Simulation summary

compound	space group	case	method	remark	result
gaseous Ti(SiMe3)Cl3	-	name: trichloro(trimethylsilyl)titanium	binary-encounter-Bethe (BEB) theory on Hartree-Fock orbitals with an ωB97M-V threshold	not checked against measurements; Hartree-Fock's electronic state may differ from DFT's	10 eV total electron ionisation (EI) cross-section 0.167 Å²; 12 eV total electron ionisation (EI) cross-section 0.432 Å²; 15 eV total electron ionisation (EI) cross-section 2.42 Å²; 20 eV total electron ionisation (EI) cross-section 8.20 Å²; 30 eV total electron ionisation (EI) cross-section 16.1 Å²; 50 eV total electron ionisation (EI) cross-section 22.4 Å²
SrSnO₃ in its perovskite form	-	(001) thin film at a biaxial misfit strain of +3%, Pnma symmetry	DD-PBE0 on r2SCAN+rVV10 geometries	not checked against measurements	calculated energy band gap 3.64 eV
amorphous InGaZnO₄ with a low mass density of 5.24 g cm⁻³	-	In atom (bonded to 5 O; 3.70 Å from the defect) at interstitial H (charge +1; as a hydroxyl; nearest metals Zn at 2.6 Å, Zn at 2.6 Å, In at 2.8 Å, In at 2.9 Å and Ga at 3.2 Å)	LAK on r2SCAN geometries	such values missed their lab check, which had only other elements; a learned potential made the glass	indium-115 quadrupolar coupling C_Q 296 MHz
free-standing (101) slab of polar orthorhombic (Pca21) ZrO₂ with 8 cation layers	-	ε_biaxial = +1.5%, 1 OH⁻(ads) on P+ and 1 H⁺(ads) on P− per cell of area 38 Å², polar axis ∥ [001]	r2SCAN+rVV10	not checked against measurements	bulk-referenced out-of-plane strain between cation planes 1 and 2 (labeled from the face with positive bound polarization charge) -23.2 %; bulk-referenced out-of-plane strain between cation planes 2 and 3 (labeled from the face with positive bound polarization charge) 9.1 %; bulk-referenced out-of-plane strain between cation planes 3 and 4 (labeled from the face with positive bound polarization charge) -2.6 %; bulk-referenced out-of-plane strain between cation planes 4 and 5 (labeled from the face with positive bound polarization charge) 1.8 %; bulk-referenced out-of-plane strain between cation planes 5 and 6 (labeled from the face with positive bound polarization charge) -2.2 %; bulk-referenced out-of-plane strain between cation planes 6 and 7 (labeled from the face with positive bound polarization charge) 5.8 %
amorphous indium gallium zinc oxide with an atomic ratio of In:Ga:Zn = 3:1:2	-	O atom (bonded to 2 In, 1 Ga and 1 Zn; to 1 In, 1 Ga and 2 Zn without the defect; 2.93 Å from the defect) at an O vacancy (charge 0; the missing O was bonded to 2 In and 1 Ga; nearest metals In at 1.5 Å, In at 1.6 Å, Ga at 2.9 Å, Ga at 3.1 Å and In at 3.4 Å)	HSE06 on r2SCAN geometries	such values missed their lab check; a learned potential made the glass; it may ionize in a larger cell; includes a lasting rearrangement of the glass	¹⁷O quadrupolar coupling constant C_Q -2.17 MHz
one Mn atom on free-standing monolayer 1H-WS2 with one W vacancy	-	where it lands	r2SCAN+rVV10	this method missed its lab check	magnitude of z relative to the sheet midplane 0.00 Å
H-terminated GaP(001)-(2×2)	-	reaction In(CH3)3(g) + H* → In(CH3)2* + CH4(g) (exchange with a surface group; the molecule's C atom bonds to the surface group's H atom, and the rest of the molecule stays on the surface) at a surface P atom, one H adsorbed on each dimer, 1.18 nm² slab cell	rev-vdW-DF2//r2SCAN+rVV10	not checked against measurements	E_ads of the unreacted molecule (negative = bound) -0.83 eV; reaction energy after desorption of the gaseous product, relative to the separated reactants -1.54 eV; E_rxn with the gaseous product still adsorbed, relative to the separated reactants -1.72 eV; E_des (product) 0.18 eV
theta-aluminium oxide	C2/m	complex of an oxygen vacancy and an aluminum vacancy, charge +1, spin 1, on the Al site with 4 O at a mean 1.77 Å and the O site with 3 Al at a mean 1.83 Å, about C1 symmetry	DD-PBE0 on HSE06 geometries	-	combined contribution of all aluminum atoms to the net spin magnetisation -0.04 electrons; combined contribution of all oxygen atoms to the net spin magnetisation 2.04 electrons
free-standing (100) slab of polar orthorhombic (Pca21) ZrO₂ with 6 cation layers	-	polar axis c, 1×2 cell, bare, doped with 1 Sr for Zr and 1 O vacancy per 51 Å² cell, dopants in the middle layers	r2SCAN+rVV10	not checked against measurements; the doped film is only metastable; the k-mesh can miss a band edge	ionization energy of the surface with the higher vacuum level 7.58 eV; ionization energy (IE) on the side with the lower vacuum energy 7.08 eV; electron affinity referenced to the higher of the slab's two vacuum levels 4.03 eV; electron affinity of the surface with the lower vacuum level 3.52 eV; calculated energy band gap (counting any surface states) 3.56 eV
pair of neutral S and Ge atoms in vacuum	-	lowest-energy spin-unrestricted solution found	scalar-relativistic r2SCAN	-	number of spin-up minus spin-down electrons with the atoms 0.2 Å apart 2; number of spin-up minus spin-down electrons with the atoms 0.25 Å apart 2; number of spin-up minus spin-down electrons with the atoms 0.3 Å apart 0.00; number of spin-up minus spin-down electrons with the atoms 0.35 Å apart 2; number of spin-up minus spin-down electrons with the atoms 0.4 Å apart 2; number of spin-up minus spin-down electrons with the atoms 0.45 Å apart 2
HfO2	Pca21	interstitial Mg, with the pure elements as reservoirs	rev-vdW-DF2 with HSE06 band edges	a lower state may be missing; not checked against measurements	E_form (EF at midgap) 1.42 eV; most stable charge state with the Fermi level at midgap 2 e
Ni₂ZrAl	Fm3̄m	r²SCAN geometry	HSE06 + Boltzmann transport with a constant mean free path	not checked against measurements; the lattice has imaginary phonons at 295 K in one or more functionals	orbital MR (B ⊥ I, Bλ = 100 T nm, three-axis average) 1.4 %; orbital MR (B ⊥ I, Bλ = 1000 T nm, three-axis average) 40 %; three-axis-averaged longitudinal orbital magnetoresistance at Bλ = 100 T·nm 0.90 %; three-axis-averaged longitudinal orbital magnetoresistance at Bλ = 1000 T·nm 14 %